Formula; Space group; System; Theory; Remark; Result
LaAsP4; P2_1/m; start: HSE06; G0W0 from HSE06 with spin-orbit coupling; -; calculated electronic band gap 0.8 eV
H6SiC3ONF5; Pnma; -; HSE06 hybrid DFT; -; calculated smallest direct band-gap energy Eg,dir 7.75 eV
zinc-blende BePo; F-43m; -; r2SCAN meta-GGA; -; "αV/3 at room temperature (r2SCAN, full QHA) 9.5 ×10⁻⁶ K⁻¹; absolute ratio of negative- to positive-Grüneisen mode contributions to thermal expansion at room temperature, calculated with r²SCAN 0.00 %"
BaFe2H6; P6/mmm; -; r2SCAN meta-GGA; the crystal is unstable; energy required to liberate one H2 molecule -0.06 eV per molecule